formula  symmetry  system  theory  result
Hf₂ZnGe₂As₂  No. 115  -  r²SCAN  magnetic moment per atom 0.00 Bohr magnetons per atom
MgSiN2  Pna21  temperature: 300  Boltzmann equation in PET-MAD, on a structure that the potential relaxed and DFT didn't  proportion of lattice thermal conductivity due to interband phonon tunnelling at room temperature (Boltzmann transport, machine-learned interatomic potential) 0.66 %; fraction of the scattering of heat-carrying phonons arising from four-phonon (4ph) processes at room temperature in a Boltzmann transport calculation with a machine learning interatomic potential (MLIP) 2.3 %; cutoff MFP giving half of the total lattice thermal conductivity at room temperature by the BTE with a machine-learned force field 179.8 nm; κ_ph(300 K) along a from Boltzmann transport with a machine-learned force field 47.51 W/(m K); lattice thermal conductivity along the b axis at room temperature from the Boltzmann transport equation with a machine-learning potential 51.11 W/(m K); lattice thermal conductivity along [001] at room temperature obtained by solving the BTE with MLIP force constants 51.66 W/(m K)